Simulation summary

[PBEsol ΔSCF on HSE06 geometries] Al2O3 on InGaZnO4 (both amorphous), In atom (bonded to 5 O at 2.04 to 2.32 Å; 3.2 Å from the defect's centre; 0.9 Å into the amorphous InGaZnO4 from the interface) at an O vacancy with added N (charge +4; spin moment 1 μB; 3.4 Å into the amorphous InGaZnO4 from the interface) in a stack (remark: atoms' shifts narrowly missed their lab check; one small model of the interface; includes a wider rearrangement of the stack; an unsure alignment; atoms move off their sites; the defect has rebonded away from its first site): initial-state term of the In 3d XPS chemical shift, measured from the mean peak position within the amorphous InGaZnO4 layer of the model without the defect = 1.16 eV, ΔBE(In 3d), final-state component, w.r.t. avg. BE inside defect-free a-InGaZnO4 = -0.09 eV